Calculated properties

crystal	symmetry	case	functional	remark	result
RhGa<sub>3</sub>	Cmcm, no. 63	r²SCAN meta-GGA geometry, axes labelled b, c, a from longest to shortest	r2SCAN+SOC	-	Sharvin conductance per unit area through the (111) plane 0.416 ×10¹⁵ S/m²
Pca21-phase HfO<sub>2</sub> in which Zr fills adjacent cation planes normal to a in turn, on 25% of the cation sites	-	stress-free Hf<sub>24</sub>Zr<sub>8</sub>O<sub>64</sub> supercell, uniform polarization switching with interchange of the polar and nonpolar layers	r2SCAN+rVV10	this method missed its lab check; another path to the same state is lower; real films switch at far lower fields	homogeneous-switching coercive field from the path's steepest slope, forward 17.3 MV/cm; intrinsic coercive field from the maximum slope of the switching path, backward 17.4 MV/cm
amorphous In-Ga-Zn oxide (In:Ga:Zn = 1:2:1)	-	O atom (bonded to 1 In and 2 Ga; to 1 In, 2 Ga and 1 Zn without the defect; 2.62 Å from the defect) at an O vacancy (charge +2; the missing O was bonded to 2 In and 1 Ga; nearest metals In at 2.4 Å, Ga at 2.6 Å, Ga at 2.8 Å, In at 3.0 Å and Ga at 3.2 Å)	r²SCAN	such values missed their lab check; a learned potential made the glass	nuclear quadrupole coupling constant C_Q of ¹⁷O 4.38 MHz; EFG asymmetry parameter η 0.75
rutile SnO<sub>2</sub>	P4<sub>2</sub>/mnm, no. 136	vacancy-assisted diffusion of substitutional F on O sites, path: the lowest for long-range travel, charge +3	HSE	the pair may not be bound; a rival form or path lies close; not checked against measurements	lowest eigenvalue of the saddle-point elastic dipole tensor relative to the orientation-averaged ground state (positive for lattice expansion) -4.9 eV; intermediate principal value of the saddle-point elastic dipole tensor relative to the orientation-averaged ground state (positive = expansive) 0.1 eV; maximum eigenvalue of the elastic dipole difference P<sub>saddle</sub> − ⟨P<sub>gs</sub>⟩, with ⟨ ⟩ the average over orientations (positive = expansive) 3.2 eV